r2SCAN+U+rVV10 predicts that CsCuCl2F in I4/mmm has a heat of formation of -1.69 eV per atom.

r2SCAN+rVV10 predicts that MgGaAlTe2Se2 in C2 has an elastic constant C46 of -0.2 GPa.

DFT-r2SCAN gives Zr4C2As in Cmcm an electronic density of states at the Fermi level N(EF) of 0.29 per eV per atom.

r2SCAN+U+rVV10 gives Br4CsMnNa in P2_1/m a mh* along b of 0.56 mₑ.

DFT-r2SCAN predicts that GeHfLa in I4/mmm has an imaginary part of the dielectric constant due to interband transitions at 3 eV of 13 and an imaginary part of the dielectric constant due to interband transitions at 5 eV of 9.4.

DFT-r2SCAN predicts that LaPd2Zn5 in Immm has an unscreened Drude plasma energy of 5.29 eV, a minimum unscreened plasma energy over polarizations of 4.15 eV, a lowest plasmon energy ħω_pl of 11.50 eV, a LSPR quality factor −ε′/ε″ (λ = 633 nm) of 1.3, a solar-weighted absorptance of an optically thick sample of 26 % and a visible transmittance T_vis at a film thickness of 10 nm of 31 %.

DFT-r2SCAN predicts that SrMg2Al2 in I4/mmm has an electronic density of states at the Fermi level N(EF) of 0.51 per eV per atom.

DFT-r2SCAN predicts that Dy3O3Sb in C2/m has a Dy 5d orbital occupancy per atom of 1.5, a dysprosium 5d band centre (filled states only, valence band top at zero) of -5.14 eV, a Sb 5s orbital occupancy per atom of 1.5, an antimony 5s band centre (filled states only, valence band top at zero) of -9.53 eV, a Sb 5p orbital occupancy per atom of 4.0 and an antimony 5p band centre (filled states only, valence band top at zero) of -2.48 eV.

DFT-r2SCAN predicts that Ga2Ge2O7 in C2/m has a CBM effective mass of 0.29 mₑ.

DFT-r2SCAN predicts that CuPt4Si3Y2 in P-4m2 has a nearest-neighbour bond length d(Pt–Si) of 2.32 Å, a nearest-neighbour bond length d(Pt–Cu) of 2.46 Å and a nearest-neighbour bond length d(Y–Pt) of 3.14 Å.

DFT-r2SCAN gives CuIn3Ni in Imma an average Bader charge of Ni of -0.41 e, an average Bader charge of Cu of -0.32 e and an average Bader charge of In of 0.24 e.

DFT-r2SCAN predicts that AgGe3Zr5 in P6_3/mcm has a real part of the relative permittivity at 633 nm of 3.3 and an absorptive part ε2 of the complex permittivity for 633 nm light of 20.